DFT results

Q: What does DFT-PBE give for monoclinic TiNi3GeSi3 (Pm, No. 6)?
A: The lattice constant a is 5.688 angstrom, the unit cell dimension b is 3.046 angstrom, the c-axis lattice parameter is 6.264 angstrom, the mass density is 5.828 g/cc, the average nearest-neighbor distance is 2.377 angstrom and the conventional unit cell angle β is 90.94 degrees.